Crystal	Space group	Case	Theory	Remark	Binding energy to the dislocation (positive if they attract, Fermi level at mid-gap, charge 0 at the core and -1 in the bulk) [eV]	Binding energy to the dislocation (positive if they attract, charge 0) [eV]	Binding energy to the dislocation (positive if they attract, charge -1) [eV]
cubic Si (silicon)	Fd-3m	Ni dopant on the Si lattice site at the positive (interstitial) Frank partial, Burgers vector 1/3⟨111⟩, line along ⟨110⟩, fault plane (111), core structure: 5/7 ring, with every atom fourfold, one defect per 15.4 Å of line	HSE06 on r2SCAN geometries	the same calculation in r2SCAN missed its lab check	1.92	1.92	1.84